Q: What does PBEsol on HSE06 geometries give for a Si dangling bond (backed by three Si, a model of the Pb1 centre) (charge -1; 0.3 Å into the Si from the interface; nearest its centre are Si at 0.0 Å, Si at 2.3 Å and Si at 2.4 Å) in a stack of nitrided SiO$_2$ film on the Si(001) substrate (remark: atoms' shifts narrowly missed their lab check; one small model of the interface)?
A: The initial-state Si 2p BE shift due to the defect for the atom with the lower of 2 distinct values 4.0 Å from its center is -0.44 eV, the defect-induced Si 2p XPS binding energy shift in the initial-state approximation for the one atom of the higher-valued of 2 types located 4.0 Å from the center of the defect is -0.35 eV, the initial-state O 1s binding energy shift due to the defect, for a single atom 4.1 Å from the defect centre is -0.35 eV and the initial-state O 1s binding energy shift due to the defect, for a single atom 4.2 Å from the defect centre is -0.35 eV.